Computed values

With r2SCAN meta-GGA, we obtain for AuSn2Bi in R3m a formation energy of 0.03 eV per atom. With DFT-LDA, we obtain for TiPdGe in P-6m2 (remark: doubtful: it includes the strain energy of another functional's geometry) a formation energy of -0.70 eV per atom.